Calculated properties

Formula, Space group, Case, Theory, Result
rhombohedral Ni₃Se₂, "R32, rhombohedral", "(101̄0) facet, 5.1 Å thick film", HSEsol, WF 5.20 eV
AlP3, -, "(10-11) film, about 10 Å thick, with Ga for the outermost Al", DFT-LDA, calculated bandgap energy 0.00 eV
stannite HgCu₂SiTe₄, -, "Au_{Cu}, substitution level 1/8", r²SCAN, unit cell dimension a 6.181 Å; unit cell dimension c 11.88 Å; mean dopant–neighbour distance over the 4 closest atoms 2.710 Å; relative variation of the volume per atom 1.242 %
tetragonal NiPt₂Mg, "P4/mmm, tetragonal", -, PBEsol+DMFT, largest long-lived d-shell local moment in the paramagnetic state 0.419 μ_B; largest unscreened (instantaneous) d-shell local moment 1.033 μ_B